Simulation summary

a collision-limit estimate on PBE0-D3(BJ) gives the gas-phase reaction In(nacnac) → In + nacnac (nacnac: N,N'-dimethyl-2,4-pentanediiminato) (remark: not checked against measurements; spin-orbit coupling is treated only roughly) a log10 of the upper-bound first-order rate constant (s⁻¹) in the high-pressure limit at 200 °C of -17.5, a log10 of the upper-bound first-order rate constant (s⁻¹) in the high-pressure limit at 300 °C of -11.4 and a log10 of the upper-bound first-order rate constant (s⁻¹) in the high-pressure limit at 400 °C of -7.1.
HISS gives Zn on a lattice site in diamond cubic silicon (total magnetic moment 2 μB for q = 0 and 1 μB for q = -1) (remark: the spin is unsure) a configuration coordinate displacement ΔQ for the 0/-1 transition of 1.65 amu^½ Å and a largest single-atom relaxation between charge states 0 and -1 of 0.12 Å.
hybrid DFT (HSE06) predicts that a vacancy of Al next to interstitial H in θ-Al2O3 [C2/m] (in its lowest form at each charge) (remark: not checked against measurements) has a minimum eigenvalue of the elastic dipole tensor P(q = -2), electron chemical potential at the VBM (positive for a defect that expands the host) of -18.8 eV, a middle eigenvalue of the elastic dipole tensor, charge state -2, EF at the valence band maximum (positive for lattice expansion) of 1.8 eV and an elastic dipole tensor, max. principal value (q = -2, EF at VBM, > 0 for expansion) of 11.2 eV.
harmonic transition-state theory on RPBE//rev-vdW-DF2 gives the dissociation of adsorbed N₂H₄ into 2 adsorbed NH₂ on Rh(111) at an acac precoverage of 1.9 nm⁻² (1.57 nm² cell, acac: acetylacetonate) a 200 °C forward rate constant, log10(k/s⁻¹) of 7.2, a 300 °C forward rate constant, log10(k/s⁻¹) of 8.4, a 400 °C forward rate constant, log10(k/s⁻¹) of 9.2 and a log10 of the reverse rate coefficient in s⁻¹ per surface site at 300 °C, for unit coverages of the reacting species of -0.8.